Computed values

HSE06 hybrid DFT run on Al1 Rb1 S2 (#40) finished: calculated minimum vertical band gap = 4.257 eV
r2SCAN meta-GGA run on Ag2 Cd1 Ge1 Te4 (#82), neutral point defect Vac_Ag (site 1 of 2), 32-atom cell, from the pure elements finished: formation energy E_f = 0.7 eV
DD-r²SCANH run on Mo1 S1 Te1 (#62), point defect Se_S, 1 in 8 finished: calculated largest spacing between adjacent energy levels near the Fermi level = 1.222 eV, calculated E_gap (HOMO-LUMO) = 1.222 eV
r²SCAN+SOC run on LaZnAl (C2/m) (remark: doubtful: it includes the strain energy of another functional's geometry) finished: formation energy per atom = -0.5 eV/atom
r2SCAN meta-GGA run on Ir2 Pt1 (#139), (100)-oriented surface, 6.8 Å film finished: mean nearest-neighbour (NN) spacing = 2.607 Å, slab thickness between the outermost nuclei = 5.298 Å, shortest interatomic distance d_min = 2.580 Å
HSE06 hybrid DFT run on Au1 V6 (#148), (101̄0)-oriented surface, 9.7 Å film finished: calculated electronic band gap = 0.0 eV
DFT-LDA run on Al1 Ir1 Li1 Ta1 (#216) finished: conduction-band effective mass = 0.31 m₀
HSE06+D3(BJ) run on Mo2 S6 Ta1 (#8), ultrathin sheet, 2 layers finished: vacuum work function = 6.1 eV